Computed values

orthorhombic Pb6ZnSnSe3Te5 [Amm2]
functional: DFT-PBEsol
remark: doubtful: the cell and its end members may not have kept one structure
ΔH_mix relative to Pb6Sn2Se3Te5 (Amm2) and Pb6Zn2Se3Te5 (Amm2): 0.418 meV/atom